Calculated properties

(2×1) Si(100) with H on every dimer atom, one each, etch step H(g) → H (on the site's own Si), with the surface's Ge-Si parted (the first reaction of H• near the Si-Si back bond of (*Ge)(*Si)(*SiH)SiH; Ge in place of one of the site's Si neighbours), 1.18 nm² cell by r2SCAN+rVV10 → zero-point correction to the reaction energy (from the separated reactants to the product) 0.20 eV
otherwise hydrogen-terminated Si(001) 2x1 surface, reaction SiH3* + H* → SiH2* + H2(g) (elimination from an adsorbed fragment; the group's H leaves with the other site's H) at the two atoms of one dimer (Ge-SiH3 and Ge-H), 2.36 nm² cell by r2SCAN+rVV10 (remark: the path's product lies well above the lowest) → zero-point correction to the reaction energy (to the separated products) -0.18 eV